According to PBEsol+DMFT, Fe2InSe2 (No. 139) has a long-time d-shell moment in the paramagnet (maximum over sites) of 2.341 μB and a max. instantaneous d moment of 2.641 μB.

At the HSE06 hybrid DFT level, O6PbSr2Zr (No. 14) shows a theoretical energy gap of 3.75 eV.